First-principles data

1. a-HfO₂ dosed with 10.0 HBr per nm², starting from the bare surface, recoil ejection of H3O from the surface, outward-normal kick to the whole H₃O, not covalently bound, O 1.36 Å below the topmost atom, 1.19 nm² surface cell at 0 K: RPBE on r2SCAN geometries (remark: not checked against measurements; it's an ion on the surface but leaves neutral, so this includes moving an electron; a learned potential made the glass) unrelaxed removal energy of neutral H₃O (all atoms fixed) 4.71 eV
2. the aqueous cleavage of the Si-F bond of Si(OH)3-F by acid hydrolysis with H3O⁺, 4 further explicit waters, etchant at 1 mol/L, associative path: LC-ωPBE-D3(BJ)/SMD//B3LYP-D4 (remark: this method missed its lab check; the change with temperature is unreliable; probably too high, as the hydronium must stay beside the bond) log10 of the Eyring rate constant per bond (s⁻¹) at 80 °C and 1 M etchant -2.1, log10 of the Eyring rate constant per bond (s⁻¹) at 160 °C and 1 M etchant -1.3
3. amorphous In-Ga oxide (In:Ga = 2:1), O atom (bonded to 1 In and 2 Ga; 3.94 Å from the defect) at interstitial H (charge -1; as a hydroxyl; nearest metals Ga at 2.6 Å, In at 2.7 Å, In at 2.7 Å, In at 2.8 Å and Ga at 3.0 Å): r2SCAN (remark: such values missed their lab check; a learned potential made the glass; it may ionize in a larger cell; metals trap two of the electrons, and in HSE06 such forms are almost never as stable as charge +1) nuclear quadrupole coupling constant C_Q of ¹⁷O 3.30 MHz, ηQ 0.56
4. antipolar Pbca-Hf₀.₅Zr₀.₅O₂ with 18.8% of the host cations replaced by thulium and 4.69% of the oxygen sites left vacant to compensate, σ = 0, single SQS configuration, Hf₁₃Zr₁₃Tm₆O₆₁: r2SCAN+rVV10 (remark: not checked against measurements; the polar phase is strongly distorted; a more distorted form of the stress-free antipolar phase is lower) energy above the polar orthorhombic phase (Pca2_1) -3.0 meV per formula unit